{"compound": "NdMo6As2S6", "space_group": "R-3", "system": "(11-20) surface", "method": "RPBE", "remark": "on (11−20), next to As and Mo", "Ea(H2(g) dissociative adsorption, RPBE) [eV]": 0.27, "RPBE activation energy for H2* dissociation [eV]": 0.50, "RPBE transition-state energy for H2 dissociation [eV]": 0.27, "RPBE dissociative adsorption energy of H2 (adjacent fragments) [eV]": 0.27}